According to LDA, trichromium silicide (space group Pm-3n) has a density of states within about 0.2 eV of the Fermi level of 0.647 states/eV per atom.
At the r2SCAN-L level, TaNb3C4 (space group Pm-3m) shows a density of states within about 0.2 eV of the Fermi level of 0.370 states/eV per atom.
At the HSE06 level, Hf2ZnGa5 (space group Cmmm) shows a density of states within about 0.2 eV of the Fermi level of 0.326 states/eV per atom.
According to OFR2, ZrGaSi (space group P-6m2) has a density of states within about 0.2 eV of the Fermi level of 0.622 states/eV per atom and a mean Fermi velocity of 5.843 10⁵ m/s.
According to PBEsol+SOC, NbMoSeTe<sub>3</sub> (space group P3m1) has a density of states within about 0.2 eV of the Fermi level of 0.604 states/eV per atom and a largest spin moment on one atom of 0.024 μB.
According to GAM, PtSi (space group C2/m) has a density of states within about 0.2 eV of the Fermi level of 0.300 states/eV per atom and a mean Fermi velocity of 9.997 10⁵ m/s.
At the r2SCAN+rVV10 level, Zr3S2Se3Te (space group P3m1) shows a density of states within about 0.2 eV of the Fermi level of 0.180 states/eV per atom, a shear modulus (Hill average) of 22.11 GPa, a Young's modulus (Hill average) of 54.13 GPa, an elastic constant C11 of 108.4 GPa, an elastic constant C12 of 21.82 GPa and an elastic constant C13 of 9.86 GPa.
At the TM level, TiPd<sub>2</sub>Cd (space group P4/mmm) shows a density of states within about 0.2 eV of the Fermi level of 0.803 states/eV per atom and a mean Fermi velocity of 3.326 10⁵ m/s.
At the LDA level, Fe<sub>3</sub>PbSi<sub>2</sub> (space group P-6m2) shows a density of states within about 0.2 eV of the Fermi level of 0.915 states/eV per atom, a spin polarisation near the Fermi level of -43.65 % and a largest spin moment on one atom of 1.495 μB.
At the r2SCAN level, strontium superoxide (space group C2/c) shows a density of states within about 0.2 eV of the Fermi level of 1.018 states/eV per atom.
According to PBEsol, Sr<sub>2</sub>Pt<sub>3</sub>Ge (space group R-3m) has a density of states within about 0.2 eV of the Fermi level of 0.502 states/eV per atom, a shear modulus (Hill average) of 41.57 GPa, a Young's modulus (Hill average) of 111.4 GPa, an elastic constant C11 of 201.7 GPa, an elastic constant C12 of 72.26 GPa and an elastic constant C13 of 78.59 GPa.
According to LDA, Y<sub>3</sub>AlN (space group Pm-3m) has a density of states within about 0.2 eV of the Fermi level of 0.365 states/eV per atom, a shear modulus (Hill average) of 73.90 GPa, a Young's modulus (Hill average) of 178.2 GPa, an elastic constant C11 of 213.0 GPa, an elastic constant C12 of 44.91 GPa and an elastic constant C44 of 67.82 GPa.
According to MGGAC, Zr2Ti3VO2 (space group Imm2) (-3.6% uniaxial strain along [010]) has a density of states within about 0.2 eV of the Fermi level of 0.560 states/eV per atom.
According to HSE06, Zr<sub>3</sub>Ag<sub>3</sub>Cu<sub>2</sub> (space group P-62m) has a density of states within about 0.2 eV of the Fermi level of 0.755 states/eV per atom.
According to r2SCAN, HfPdAgAl (space group F-43m) (at 10 GPa) has a density of states within about 0.2 eV of the Fermi level of 0.348 states/eV per atom and a mean Fermi velocity of 5.567 10⁵ m/s.
According to SCAN+rVV10, MoW<sub>3</sub> (space group Immm) (+1% biaxial strain in the (010) plane) has a density of states within about 0.2 eV of the Fermi level of 0.451 states/eV per atom, a mean Fermi velocity of 7.747 10⁵ m/s, an energy relative to the unstrained cell of 4.844 meV/atom and a mean in-plane stress, positive in tension of 5.200 GPa.
At the r2SCAN level, W<sub>2</sub>IrPt (space group P4/mmm) shows a density of states within about 0.2 eV of the Fermi level of 0.459 states/eV per atom, a mean Fermi velocity of 5.854 10⁵ m/s, a shear modulus (Hill average) of 192.2 GPa, a Young's modulus (Hill average) of 485.7 GPa, an elastic constant C11 of 498.9 GPa and an elastic constant C12 of 314.6 GPa.
At the MS-PBEl level, AlLaSn (space group I4/mmm) (remark: doubtful: the average over energy may be far from the value at the Fermi level itself, and can even change the other way) shows a density of states within about 0.2 eV of the Fermi level of 0.606 states/eV per atom.
According to PBEsol+SOC, Ba<sub>2</sub>SrRuO<sub>6</sub> (space group R-3) (remark: not the ground state) has a density of states within about 0.2 eV of the Fermi level of 0.552 states/eV per atom, a largest spin moment on one atom of 1.215 μB and a largest orbital moment on one atom, in size of 0.083 μB.
According to BEEF-vdW, Lu<sub>2</sub>SiS (space group R-3m) has a density of states within about 0.2 eV of the Fermi level of 0.249 states/eV per atom and a mean Fermi velocity of 4.780 10⁵ m/s.
According to r2SCAN+D3(BJ), 3R-tantalum diselenide (at 6 GPa) has a density of states within about 0.2 eV of the Fermi level of 0.728 states/eV per atom and a mean Fermi velocity of 3.047 10⁵ m/s.
According to HSE06, V2Pt (space group Fmmm) has a density of states within about 0.2 eV of the Fermi level of 0.815 states/eV per atom and a mean Fermi velocity of 4.233 10⁵ m/s.
According to SCAN, MoRhCu<sub>4</sub> (space group F-43m) has a density of states within about 0.2 eV of the Fermi level of 0.765 states/eV per atom.
According to r2SCAN, W<sub>2</sub>AlNi (space group Pmm2) has a density of states within about 0.2 eV of the Fermi level of 0.855 states/eV per atom, a mean Fermi velocity of 2.689 10⁵ m/s, a Drude plasma energy (mean over directions) of 4.186 eV and a resistivity times mean free path, ρλ (mean over directions) of 9.825 10⁻¹⁶ Ω m².
At the WC level, Cu<sub>6</sub>Ge<sub>2</sub>S (space group P-62m) (remark: doubtful: it relaxed to a cell whose proportions differ from the given one's by over 8%) shows a density of states within about 0.2 eV of the Fermi level of 0.252 states/eV per atom.
At the mBEEF level, HfTiRu<sub>2</sub> (space group Fm-3m) (-1.2% biaxial strain in the (001) plane) shows a density of states within about 0.2 eV of the Fermi level of 0.203 states/eV per atom, a mean Fermi velocity of 5.310 10⁵ m/s, an energy relative to the unstrained cell of 7.572 meV/atom and a mean in-plane stress, positive in tension of -5.829 GPa.
At the WC level, Tl<sub>2</sub>CdSnTe<sub>3</sub>Se (space group Cm) shows a density of states within about 0.2 eV of the Fermi level of 0.392 states/eV per atom.
According to HSE06, BaSr<sub>3</sub>Co<sub>2</sub>Pd<sub>2</sub>N<sub>2</sub> (space group Fmmm) (+1% biaxial strain in the (010) plane) has a density of states within about 0.2 eV of the Fermi level of 0.311 states/eV per atom, an energy relative to the unstrained cell of 2.504 meV/atom and a mean in-plane stress, positive in tension of 1.901 GPa.
At the r2SCAN+SOC level, Ti<sub>2</sub>CoH<sub>2</sub> (space group I4/mmm) shows a density of states within about 0.2 eV of the Fermi level of 0.517 states/eV per atom, a largest spin moment on one atom of 1.370 μB and a largest orbital moment on one atom, in size of 0.040 μB.
According to PBEsol, ZrTiN2 (space group Pmma) has a density of states within about 0.2 eV of the Fermi level of 0.330 states/eV per atom.
At the HSE06 level, Lu2SbTe (space group R3m) (on the lattice of Y2SbTe) shows a density of states within about 0.2 eV of the Fermi level of 0.509 states/eV per atom and a mean Fermi velocity of 4.066 10⁵ m/s.
At the r2SCAN level, La<sub>2</sub>TaNb<sub>3</sub>Au<sub>4</sub> (space group C222) shows a density of states within about 0.2 eV of the Fermi level of 1.268 states/eV per atom.